Calculated properties

We ran RPBE on rescaled PBEsol geometries on the [0001] step on the (10-10) surface of Co [P63/mmc, No. 194] (vicinal surface: (3-1-20), unreconstructed, step height: one layer, terrace width: 6.1 Å, terrace termination: short d_12, edge termination: lowest PBEsol energy, min. CN: 7 (Co)) (remark: such dipoles came out smaller than the few measured ones) and found that its step dipole moment per repeat unit (positive when it reduces the work function) is 0.164 D.